GdAlF6 (space group R-3) was studied in r²SCAN, where its E_form equals -4.08 eV per atom.

Within r²SCAN, ZnNi3CoO4(PO4) (space group Cm) is found to have an E_form of -1.51 eV per atom.

SnMgLi2 (space group F-43m, no. 216) was studied in GGA-PBE, where its E_form equals -0.35 eV per atom.

Within r²SCAN, Cr5Mg2S7 (space group P1, no. 1) is found to have an E_form of -1.06 eV per atom.